formula; space group; case; method; remark; result; experiment
Li₈SnO₆; No. 148; -; PBEsol; -; "a-axis length 5.457 Å; c 15.28 Å; density 3.418 g/cm3; ⟨d_NN⟩ 1.923 Å; minimum first-shell coordination distance d_min of O 1.875 Å; distance from O to its farthest first-shell neighbor 2.119 Å"; a = 5.46, c = 15.28 Å (X-ray diffraction)
Cs₂TeI₆; No. 225; +2% uniaxial strain along [111], other dimensions held; PBE0@PBE; -; computed lowest direct bandgap 2.838 eV; -
SrCd₄La; No. 216; -; PBEsol; -; formation enthalpy -0.32 eV atom⁻¹; -
Sc3Ga2N5; I4/mmm; +1% biaxial strain in the (100) plane; PET-MAD-S 1.6 (machine-learned potential); -; "E(ε) − E(0) 3.146 meV atom⁻¹; half-trace of the in-plane stress tensor (compression negative) 4.728 GPa"; -
Ni₃S₄; No. 227; -; PBEsol; -; density of states within about 0.4 eV of the Fermi energy 0.577 states/eV per atom; -
Pb₂C; No. 44; at 4 GPa; LDA; -; V/N 21.2 Å^3/atom; -
HfWTi₂O₈; No. 47; +0.8% biaxial strain in the (001) plane; PBEsol; -; "distance from W to its farthest first-shell neighbor 2.003 Å; perpendicular strain ε_⊥ along the (001) normal -0.373 %"; -
CuPt-ordered GaAlAs2; R3m; -1.5% uniaxial strain along [0001]; PBEsol; -; lowest optical phonon frequency at Γ (imaginary shown as negative) 60.50 cm-1; -
Hf₃SnS₈; No. 164; -; rVV10; without LO-TO splitting; ω_max(Γ) 341 cm-1; -
YBaCuFeO₅; No. 99; -0.5% biaxial strain in the (001) plane; PET-OMat-S (machine-learned potential); -; "E(ε) − E(0) 0.581 meV atom⁻¹; half-trace of the in-plane stress tensor (compression negative) -1.382 GPa"; -
Co6Ge2Si; P-6; on the lattice of Pt6Ge2Si; r2SCAN; -; "density of states within about 0.2 eV of the Fermi energy 0.695 states/eV per atom; spin polarization near the Fermi level -38.95 %; highest spin magnetic moment among all atomic sites 1.571 μB"; -
LaTiSi2; Pmn21; +1% biaxial strain in the (001) plane; PBEsol; -; V/N 19.9 Å^3/atom; -
ordered Sn₀.₇Si₀.₃; No. 44; +2% biaxial strain in the (001) plane, other dimensions held; r²SCAN+SOC; -; density of states within about 0.2 eV of the Fermi energy 0.493 states/eV per atom; -
MgFeF4; Cmmm; -; PBE+U; -; magnetization M 0.67 μB/atom; -
Cr₂TeO₆; No. 136; +1.5% biaxial strain in the (001) plane; PBE; not the ground state; perpendicular strain ε_⊥ along the (001) normal -0.850 %; -
ordered Ge₀.₅Si₀.₅O₂; No. 65; +2% uniaxial strain along [001]; PBEsol; -; V/N 8.8 Å^3/atom; -
CoPt2NiSi2; R3m; -; r2SCAN; -; density of states within about 0.2 eV of the Fermi energy 0.615 states/eV per atom; -
ordered Sn₀.₅Ge₀.₅Te; No. 8; -1% biaxial strain in the (100) plane; LDA; -; V/N 27.7 Å^3/atom; -
NbZr2O6; I4/mmm; +1.2% biaxial strain in the (110) plane; PBEsol; -; "density of states within about 0.2 eV of the Fermi energy 0.528 states/eV per atom; E(ε) − E(0) 5.290 meV atom⁻¹; half-trace of the in-plane stress tensor (compression negative) 6.736 GPa"; -
MoSeTe; -; sheet, +0.5% biaxial strain in its plane; PET-MAD-S 1.6 (machine-learned potential); -; "E(ε) − E(0) 0.607 meV atom⁻¹; mean in-plane stress (σ_xx + σ_yy)/2 (negative in compression) 0.557 N/m"; -
Y3Sc2GaN6; P3m1; -; PBEsol; -; V/N 12.4 Å^3/atom; -
Mn₃Ag₄ZnO₈; No. 12; -; PBE+U; -; highest spin magnetic moment among all atomic sites 3.920 μB; -
Ba2LaNbO6; Fm-3m; -; PBE; -; "lowest optical phonon frequency at Γ (imaginary shown as negative) -136.8 cm-1; orientationally averaged electronic relative permittivity ε_r,∞ 4.785; orientationally averaged refractive index in the long-wavelength limit 2.188; birefringence (n_e − n_o) 0.000"; -
Sr₂CaTi₂O₇; No. 107; -; MACE-MPA-0 (machine-learned potential); -; lowest optical phonon frequency at Γ (imaginary shown as negative) -64.87 cm-1; -